Calculated properties

r2SCAN gives the (001) face of iron(III) niobate (C2/m, #12) an E$_{ad}$ (intact CH$_4$, r2SCAN) of -0.08 eV.
r2SCAN predicts that the (110) face of chalcopyrite cadmium tin arsenide has an E$_{ad}$ (intact CH$_4$, r2SCAN) of -0.09 eV.
r2SCAN predicts that the (10$\bar{1}$2) face of CaTi$_2$N$_3$ (P$\bar{3}$m1, #164) has an E$_{ad}$ (intact CH$_4$, r2SCAN) of -0.15 eV.
r2SCAN gives the (110) surface of zinc-blende GaN (F-43m) an E$_{ad}$ (intact CH$_4$, r2SCAN) of -0.13 eV.
r2SCAN predicts that the (010) face of Cd$_4$Te$_3$Se (Pmm2, #25) has an E$_{ad}$ (intact CH$_4$, r2SCAN) of -0.12 eV.
r2SCAN predicts that the (100) face of Tl$_2$GeSe$_3$ (P$\bar{1}$, #2) has an E$_{ad}$ (intact CH$_4$, r2SCAN) of -0.08 eV.
r2SCAN gives the (100) face of In$_3$AlAs$_4$ (P$\bar{4}$3m, #215) an E$_{ad}$ (intact CH$_4$, r2SCAN) of -0.07 eV.
r2SCAN gives the (001) surface of CdAsP (P43212) an E$_{ad}$ (intact CH$_4$, r2SCAN) of -0.11 eV.
r2SCAN predicts that the (112) face of In$_2$AsP (P$\bar{4}$m2, #115) has an E$_{ad}$ (intact CH$_4$, r2SCAN) of -0.10 eV.
r2SCAN predicts that the (100) surface of Ta2Ni5 (Ibam) has an E$_{ad}$ (intact CH$_4$, r2SCAN) of -0.10 eV.
r2SCAN gives the (110) face of magnesium telluride (F$\bar{4}$3m, #216) an E$_{ad}$ (intact CH$_4$, r2SCAN) of -0.15 eV.
r2SCAN gives the (001) face of Ho$_5$Ni$_2$Bi (I4/mcm, #140) an E$_{ad}$ (intact CH$_4$, r2SCAN) of -0.09 eV.
r2SCAN predicts that the (10$\bar{1}$0) face of hexagonal rhenium diboride has an E$_{ad}$ (intact CH$_4$, r2SCAN) of -0.25 eV.
r2SCAN gives the (001) surface of GdCuZn2 (Pnma) an E$_{ad}$ (intact CH$_4$, r2SCAN) of -0.23 eV.
r2SCAN predicts that the (211) face of Y$_4$As$_3$ (I$\bar{4}$3d, #220) has an E$_{ad}$ (intact CH$_4$, r2SCAN) of -0.22 eV.
r2SCAN gives the (111) face of MgZnGe (P4/nmm, #129) an E$_{ad}$ (intact CH$_4$, r2SCAN) of -0.07 eV.
r2SCAN predicts that the (110) surface of In7AlSb8 (F-43m) has an E$_{ad}$ (intact CH$_4$, r2SCAN) of -0.09 eV.
r2SCAN predicts that the (100) surface plane of SmNi4Sn2 intermetallic (I4/mcm) has an E$_{ad}$ (intact CH$_4$, r2SCAN) of -0.22 eV.
r2SCAN predicts that the (101) face of BaMg$_8$Zn$_4$ (I4/mmm, #139) has an E$_{ad}$ (intact CH$_4$, r2SCAN) of -0.16 eV.
r2SCAN predicts that the (100) face of Y$_2$Rh$_2$Si (Immm, #71) has an E$_{ad}$ (intact CH$_4$, r2SCAN) of -0.11 eV.
r2SCAN predicts that the (101) face of KAgSn$_3$ (I4mm, #107) has an E$_{ad}$ (intact CH$_4$, r2SCAN) of -0.11 eV.
r2SCAN predicts that the (110) face of chalcopyrite zinc tin antimonide has an E$_{ad}$ (intact CH$_4$, r2SCAN) of -0.07 eV.
r2SCAN gives the (110) surface of AgAlTe2 (I-42d) an E$_{ad}$ (intact CH$_4$, r2SCAN) of -0.08 eV.
r2SCAN predicts that the (211) face of Y$_4$Ge$_3$ (I$\bar{4}$3d, #220) has an E$_{ad}$ (intact CH$_4$, r2SCAN) of -0.29 eV.